compound, space group, case, theory, Seebeck coefficient with 10¹⁹ holes per cm³ at 300 K from the bands alone [μV/K], conductivity mass with 10¹⁹ holes per cm³ at 300 K [mₑ], complexity factor with 10¹⁹ holes per cm³ at 300 K, peak power factor with holes at 300 K for 10 fs [μW/(cm K²)], peak power factor with holes at 300 K for 10 fs along the best axis [μW/(cm K²)], ratio of the best axis's peak power factor with holes at 300 K to the worst axis's at that doping
Ag₂ZnGeTe₄, "I4̄, No. 82", "temperature: 300, bands: hse06, doping: 19", "Boltzmann transport at a constant relaxation time (r²SCAN's bands fitted to HSE06's, with spin-orbit coupling)", 193, 0.37, 1.2, 4.5, 5.1, 1.3